Computed values

With r2SCAN, we obtain for Gd3AuO6 (P-1) an energy offset ΔE to the next same-spin valence band of 0.01 eV. With r2SCAN+U+rVV10, we obtain for HgVCl2 (No. 164) an energy offset ΔE to the next same-spin valence band of 0.21 eV. Calculations on KCoIO6 (No. 149) with r2SCAN yield an energy offset ΔE to the next same-spin valence band of 0.00 eV. With r2SCAN+U, we obtain for ScGeMoO6 (No. 102) an energy offset ΔE to the next same-spin valence band of 0.39 eV. With r2SCAN+rVV10, we obtain for Na2NpI6 (R-3) an energy offset ΔE to the next same-spin valence band of 0.00 eV. With r2SCAN+U, we obtain for RbPaVO4 (Imma) an energy offset ΔE to the next same-spin valence band of 0.06 eV. With r2SCAN+U+rVV10, we obtain for TlYCo2Cl8 (R-3) an energy offset ΔE to the next same-spin valence band of 0.02 eV. With r2SCAN, we obtain for CdPaPuO6 (No. 102) an energy offset ΔE to the next same-spin valence band of 0.00 eV. With r2SCAN+rVV10, we obtain for KPb2PuBr8 (No. 10) an energy offset ΔE to the next same-spin valence band of 0.04 eV and a splitting between the highest spin-up and highest spin-down valence states of 0.99 eV. Calculations on SmUO4 (No. 166) with r2SCAN+U yield an energy offset ΔE to the next same-spin valence band of 1.68 eV. Calculations on Mg6NiCrO8 (No. 123) with r2SCAN+U yield an energy offset ΔE to the next same-spin valence band of 1.78 eV. With r2SCAN+rVV10, we obtain for NpOAt (No. 129) an energy offset ΔE to the next same-spin valence band of 0.00 eV. Calculations on Cm2(CN2)3 (No. 12) with r2SCAN yield an energy offset ΔE to the next same-spin valence band of 0.10 eV. With r2SCAN+U, we obtain for NiP3O9 (No. 57) an energy offset ΔE to the next same-spin valence band of 0.00 eV. With r2SCAN, we obtain for Cu2MnSnSe2S2 (No. 5) an energy offset ΔE to the next same-spin valence band of 0.00 eV. With r2SCAN, we obtain for Rb2GdTmO4 (P-3m1) an energy offset ΔE to the next same-spin valence band of 0.01 eV. With r2SCAN+U, we obtain for BaVO3 (P1) an energy offset ΔE to the next same-spin valence band of 0.13 eV. Calculations on Fr2EuAgF6 (Fm-3m) with r2SCAN yield an energy offset ΔE to the next same-spin valence band of 0.04 eV. Calculations on CdNiSnO4 (No. 74) with r2SCAN+U yield an energy offset ΔE to the next same-spin valence band of 0.25 eV. With r2SCAN, we obtain for EuAsO2Cl (No. 11) an energy offset ΔE to the next same-spin valence band of 0.00 eV. With r2SCAN+U, we obtain for CrZrTaO6 (No. 102) an energy offset ΔE to the next same-spin valence band of 0.00 eV. Calculations on Tl2Pa2Se5 (Cmce) with r2SCAN+rVV10 yield an energy offset ΔE to the next same-spin valence band of 0.51 eV. With r2SCAN, we obtain for GdYO2Te (No. 107) an energy offset ΔE to the next same-spin valence band of 0.04 eV. Calculations on K2LiCeCl6 (No. 14) with r2SCAN+U yield an energy offset ΔE to the next same-spin valence band of 0.00 eV and a splitting between the highest spin-up and highest spin-down valence states of 2.24 eV. With r2SCAN+U, we obtain for LiCo2O4 (No. 15) an energy offset ΔE to the next same-spin valence band of 0.02 eV. Calculations on Na2BaMnI6 (No. 146) with r2SCAN+U+rVV10 yield an energy offset ΔE to the next same-spin valence band of 0.00 eV. Calculations on Lu2MnSe4 (Fd-3m) with r2SCAN+rVV10 yield an energy offset ΔE to the next same-spin valence band of 0.00 eV. Calculations on FeInAlF6 (No. 5) with r2SCAN+U yield an energy offset ΔE to the next same-spin valence band of 0.83 eV and a splitting between the highest spin-up and highest spin-down valence states of 0.73 eV. Calculations on Li2V3O6 (No. 1) with r2SCAN+U yield an energy offset ΔE to the next same-spin valence band of 0.05 eV. With r2SCAN+U, we obtain for ilmenite-type manganese metagermanate an energy offset ΔE to the next same-spin valence band of 0.02 eV. With r2SCAN+U, we obtain for Cs2UCl4F2 (No. 2) an energy offset ΔE to the next same-spin valence band of 0.13 eV and a splitting between the highest spin-up and highest spin-down valence states of 1.82 eV. With r2SCAN+U, we obtain for Sr9Co2Mn5O21 (C2/c) an energy offset ΔE to the next same-spin valence band of 0.00 eV.